Calculated properties

HISS gives orthorhombic Al₃La₂Si [Pmm2] a calculated bandgap of 0.00 eV.
PET-OMAD-S (machine-learned potential) predicts that Sc3GeTe2 [P-3m1] has a ΔH_f of -1.14 eV per atom.
PBEsol+SOC gives tetragonal Al₂InFe [I4/mmm] a calculated bandgap of 0.00 eV.
SevenNet-l3i5 (machine-learned potential) gives cubic ZrY₃O [Pm3̄m] (remark: without LO-TO splitting) an ω_max(Γ) of 274 cm^-1.